Calculated properties

crystal	symmetry	system	method	result
Ge2CN4	Aea2	on the lattice of Si2CN4	r2SCAN	ε(0) 7.6
GaNb2Sb2Sn	P-4m2	-	HSE06	B0 130 GPa
CsF5K3Rb	Cm	-	PBEsol	ε(0) 7.7
Ca3O8Ta2	R-3m	-	PBEsol	frequency of the highest optical mode at Γ in the computed cell 910.0 1/cm